{"formula": "amorphous In-Zn oxide (In:Zn = 1:5)", "case": "60 Zn atoms, defect-free, quenched sample 5", "xc": "r2SCAN", "remark": "such values missed their lab check; a learned potential made the glass", "overall mean magnitude of the ⁶⁷Zn NMR quadrupolar coupling C_Q [MHz]": 18.9, "⁶⁷Zn QCC C_Q (mean magnitude over the 52 atoms with oxygen coordination number 4) [MHz]": 19.8, "⁶⁷Zn QCC C_Q (mean magnitude over the 8 atoms with oxygen coordination number 5) [MHz]": 13.4}
{"formula": "bare Pt(111)", "case": "ordered monolayer of the phosphonic acid C4H11O3P (R-PO(OH)2 → RPO3H* + ½ H2, R = butyl), 5 molecules per nm², 1 per cell", "xc": "r2SCAN+rVV10 on rev-vdW-DF2 geometries", "remark": "not checked against measurements", "WF of the uncoated surface [eV]": 5.84}
{"formula": "aqueous conversion of [Zr(C6H5O3)(OH)3(H2O)] (distorted octahedral, singlet, ligand bound by 1 carbonyl O and 1 phenolic O) to [Zr(C6H5O3)(OH)3] (trigonal bipyramidal, singlet, ligand bound by 1 carbonyl O and 1 phenolic O)", "case": "balanced by liquid water; ligand, in any protonation state: maltolate", "xc": "LC-ωPBE-D3(BJ)/SMD//B3LYP-D4 with no outer waters", "remark": "not checked against measurements", "ΔG° at 25 °C [kJ/mol]": 9.7}
{"formula": "(111) surface of germanium with every outermost atom terminated by a single hydrogen atom", "case": "etch step (*Ge)SiH2F + HCl(g) → *GeH + SiH2ClF(g) (HCl breaking the last Si-Ge back bond), 1.25 nm² supercell", "xc": "r2SCAN+rVV10", "Si-Cl distance at the transition state (a bond that the reaction forms) [Å]": 2.60, "Ge-H distance at the transition state (a bond that the reaction forms) [Å]": 1.86, "chlorine–hydrogen separation in the transition state for the bond that breaks [Å]": 1.74, "silicon–germanium separation in the transition state for the bond that breaks [Å]": 2.69, "transition-state imaginary frequency ν‡ (lower limit) [1/cm]": 643}
{"formula": "GaN", "case": "nearest-neighbor Fe_Ga–As_N pair, charge -1, spin 2, about C1 symmetry, nucleus: Ga with 4 N at 1.91 to 1.96 Å, 3.15 Å from the atom with the most spin, mean of 2 alike", "xc": "PBEsol on HSE06 geometries", "remark": "the isotropic part lacks core polarization", "Fermi contact term for ⁶⁹Ga [MHz]": 20.1, "axial hyperfine coupling constant b of ⁶⁹Ga (with A∥ = a + 2b) [MHz]": 0.98}
{"formula": "RhCl2···GeH3Cl product complex formed by gas-phase abstraction from RhCl3 by GeH3", "case": "doublet state", "xc": "PBE0-D3(BJ)//ωB97X-D3(BJ)", "remark": "not checked against measurements; a ground state's spin is unsure", "298 K enthalpy referenced to the isolated reactants [kJ/mol]": -272.8}
{"formula": "amorphous SiO2 with 4.1 OH/nm²", "case": "band of the Si-O stretch of OH bonded to Si (mixed with the Si-O stretch of O bonded to Hf and Si; one mode per cell) at the reacting site before the step (O)2Hf(NEtMe)2* + H2O → (O)2Hf(NEtMe)(OH)* + HNEtMe (earlier: Hf(NEtMe)4 binds at O-H and loses NEtMe as HNEtMe, then the grafted group loses NEtMe as HNEtMe to another O-H), 1.5 nm² supercell", "xc": "PBEsol", "remark": "such values missed their lab check in r2SCAN+rVV10; one small patch, and a learned potential made the glass", "ω_harm [1/cm]": 967}
{"formula": "gas-phase dissociation Sn(Me-amd)2 → Sn(Me-amd) + Me-amd", "case": "Me-amd: N,N'-dimethylacetamidinato", "xc": "PBE0-D3(BJ)//ωB97X-D3(BJ)", "remark": "not checked against measurements", "bond strength (BDE, 0 K) [eV]": 2.97}
{"formula": "an adatom of Mn on free-standing monolayer 2H-WSe2", "xc": "r2SCAN+rVV10", "equilibrium charge state at midgap [e]": 1}
{"formula": "monoanion [TaO(C2H3O2)2(OH)2(H2O)]⁻ in water solution", "case": "distorted octahedral, singlet, ligand bound by 2 carboxyl O; ligand, in any protonation state: acetate", "xc": "ωB97M-V/SMD//B3LYP-D4 with no outer waters", "energy of the highest occupied molecular orbital [eV]": -10.306, "ε_LUMO (orbital may be diffuse) [eV]": 0.843, "continuum solvation energy [kJ/mol]": -275.7, "dipole moment μ about the centre of mass [D]": 10.10}
{"formula": "gaseous YCl2(NiPr2)", "case": "name: dichloro(diisopropylamido)yttrium", "xc": "ωB97X-D3(BJ)", "Y Hirshfeld charge [e]": 0.66, "q_Hirshfeld per Cl atom [e]": -0.34, "Hirshfeld charge of the NiPr₂ ligand [e]": 0.03}
{"formula": "bare Co(0001) substrate", "case": "ordered monolayer of the thiol C12H26S (R-SH → RS* + ½ H2, R = dodecyl), 4.76 molecules per square nanometre, with 1 in the computational cell", "xc": "r2SCAN+rVV10 on rev-vdW-DF2 geometries", "remark": "not checked against measurements", "reaction energy per molecule relative to the uncoated surface and gas-phase molecules (negative = favorable) [eV]": -2.65, "WF of the uncoated surface [eV]": 5.09}